Calculated properties

[r2SCAN meta-GGA] YbCd4O(BO3)3 (Cm): ρ_calc = 6.39 g/cm³
[r2SCAN meta-GGA] PtCo2 (C2/m): Co 3d electron count per atom (filled states) = 7.7, centre of gravity of the occupied Co 3d states with respect to the Fermi energy = -2.86 eV, Pt 5d electron count per atom (filled states) = 9.0, centre of gravity of the occupied Pt 5d states with respect to the Fermi energy = -3.99 eV
[r2SCAN meta-GGA] Mn4NbP2 (P42/mnm): ε2^inter(3 eV) = 17, ε2^inter(5 eV) = 9.1
[r2SCAN meta-GGA] PdTi5 (P4/mmm): distance between the nearest titanium and palladium atoms = 2.73 Å, closest Ti–Ti contact distance = 2.80 Å